near-interfacial V_O defect containing 2 added H atoms, a-Al₂O₃ on a-InGa₃Zn₂O₈, z = 2.6 Å into amorphous InGa₃Zn₂O₈, with z = 0 at interface 1 / HISS (remark: one site in one model; includes a wider rearrangement of the stack; a lower structure may be missing; the passivant doesn't stay bonded at the defect; an unsure charge correction; its depth differs with its charge; not checked against measurements) / passivation reaction energy referenced to H₂ molecules, with the Fermi level at mid-gap of amorphous InGa₃Zn₂O₈ (negative = exothermic): -3.76 eV